DFT results

- Si–O scission in Si(OH)3-OH(aq) by F⁻(aq), 1 additional explicit water molecule(s), etchant 1 mol/L, associative pathway: LC-ωPBE-D3(BJ)/SMD//B3LYP-D4 (remark: this method missed its lab check; the change with temperature is unreliable; with so few waters the barrier may be far off) common logarithm of the transition-state theory (TST) rate per bond per second in 1 molar etchant at 80 °C 3.2
- Si-Si bond cleavage by aqueous HF2⁻ at SiH2-SiH2 in the SiH2(SiH2)5 ring cluster model of amorphous silicon, 3 extra explicit H2O, [etchant] = 1 M, associative pathway: LC-ωPBE-D3(BJ)/SMD//B3LYP-D4 (remark: this method missed its lab check; the change with temperature is unreliable) common logarithm of the transition-state theory (TST) rate per bond per second in 1 molar etchant at 80 °C -6.3